| Formula | Case | Theory | Remark | Result |
|---|---|---|---|---|
| Ge monovacancy in the vicinity of the Si₀.₇₅Ge₀.₂₅(110)/SiO₂ interface with Si₀.₇₅Ge₀.₂₅ epitaxially strained to Si | in Si₀.₇₅Ge₀.₂₅, 2.8 Å from interface 1, bonded to 4 Si atoms | HSE06 | one site in one model | total spin magnetisation in charge state 0 0.00 Bohr magnetons; closest Si–Si distance across the vacancy at charge 0 2.53 Å |
| O_C near the interface of SiO₂ with the polar (0001) and (000-1) faces of 4H-SiC | 0.1 Å into amorphous SiO₂ from interface 2 (C face, (0001̄), of 4H-SiC), site bonded to 4 Si | HSE06 | one site in one model | total spin magnetisation in charge state +1 1 Bohr magnetons; closest-neighbor bond length of the O atom, to Si, charge state +1 1.757 Å; IAO atomic charge of O for the defect in charge state +1 -0.81 e; largest atomic Hirshfeld spin population, on Si, charge state +1 0.41 Bohr magnetons |
| O vacancy decorated with 2 F atoms near the (001) interface of monoclinic HfO₂ on amorphous SiO₂ | z = 0.6 Å into amorphous SiO₂, with z = 0 at interface 1 | HSE06 | one site in one model | total spin magnetisation in charge state -1 1 Bohr magnetons; largest atomic Hirshfeld spin population, on Hf, charge state -1 0.42 Bohr magnetons |
| one F atom on a free-standing trigonal-prismatic (1H) MoS₂ monolayer with one missing S in each face at the closest possible spacing | at the top of the permeation barrier | RPBE-D3(0) on r2SCAN+rVV10 geometries | bonds of the sheet break open | total spin magnetic moment 1 Bohr magnetons; magnitude of the largest atomic moment opposing the main one, in its PAW sphere 0.85 Bohr magnetons; largest site-projected magnetic moment, absolute value within its PAW sphere 0.92 Bohr magnetons |
| Se vacancy with added F near the interface of h-BN on monolayer WSe2 | defect depth 1.6 Å from interface 1, host monolayer WSe₂ | HSE06+D3(BJ) | one site in one model | total spin magnetisation in charge state 0 1 Bohr magnetons; closest-neighbor bond length of the F atom, to W, charge state 0 2.143 Å; IAO atomic charge of F for the defect in charge state 0 -0.51 e; largest atomic Hirshfeld spin population, on W, charge state 0 0.77 Bohr magnetons |
| Li interstitial near the amorphous HfO₂/amorphous InGaZn₄O₇ interface | 1.6 Å into the amorphous InGaZn4O7 from interface 2, bonded to 4 O + 1 Zn at charge +1 | HSE06 | one site in one model | total spin magnetisation in charge state +1 0.00 Bohr magnetons; closest-neighbor bond length of the Li atom, to O, charge state +1 1.829 Å; IAO atomic charge of Li for the defect in charge state +1 0.69 e |
| C on N's site with added H near the interface of Al2O3 on GaN(0001) | 1.5 Å inside GaN from interface 1, Al₂O₃/GaN on the (0001) Ga face | HSE06 | one site in one model; its depth differs with its charge | total spin magnetisation in charge state +2 0.00 Bohr magnetons |
| Si dangling bond backed by N_2O, with added F, in the interface region of Si₂N₂O on a Si(001) substrate | z = 3.5 Å into amorphous Si₂N₂O, with z = 0 at interface 1 | HSE06 | one site in one model | total spin magnetisation in charge state 0 0.00 Bohr magnetons; closest-neighbor bond length of the F atom, to Si, charge state 0 1.563 Å; IAO atomic charge of F for the defect in charge state 0 -0.52 e |